Computed values

HSE06 ΔSCF on r2SCAN geometries gives an O atom (of a hydroxyl; neighbours Zn at 1.96 Å (which has 5 O), Zn at 2.05 Å (4 O), In at 2.25 Å (5 O); H at 0.976 Å; 0.98 Å from the defect) at interstitial H (charge +1; as a hydroxyl; nearest metals Zn at 2.3 Å, Zn at 2.5 Å, In at 2.7 Å, Zn at 2.7 Å and In at 2.9 Å) in a-In-Zn-O (cation ratio In:Zn = 1:1) (remark: a learned potential made the glass; includes a lasting rearrangement of the glass; without the cell's charged background, about 0.2 eV higher per unit of positive charge) an oxygen 1s core-level binding energy minus its mean value in the film without defects of 2.07 eV. r2SCAN+rVV10//rev-vdW-DF2 predicts that the reaction MoO(OH)Cl2* → MoO2Cl2* + H* on Mo(111) (remark: this method puts whole depositions too far uphill) has an energy change of the surface reaction, each species adsorbed on its own of -0.54 eV. LAK on r2SCAN geometries gives a Zn atom (neighbours O at 1.85, 1.91 and 2.02 Å; H at 1.76 Å; nearest metal Zn at 2.85 Å; 1.76 Å from the defect) at interstitial H (charge 0; as H on metal; nearest metals Zn at 1.8 Å, Zn at 1.8 Å, Ga at 2.4 Å, Ga at 2.7 Å and Zn at 3.0 Å) in a-In–Ga–Zn–O with cation ratio In:Ga:Zn = 1:3:6 (remark: a learned potential made the glass; the structure isn't a minimum in HSE06; this form is never the stable one in HSE06) a s-orbital spin population in the atom's PAW sphere of -0.011 electrons, a n<sub>p</sub>↑ − n<sub>p</sub>↓ within the atomic PAW sphere of 0.013 electrons and a spin-up minus spin-down d occupation in the atom's PAW sphere of 0.058 electrons. CCSD(T)//ωB97X-D3(BJ) predicts that the SbBr⁺ + Cl + 2e⁻ channel in electron ionization of gaseous SbClBr (remark: not checked against measurements) has a thermodynamic energy threshold E<sub>thr</sub> at 0 K of 11.34 eV.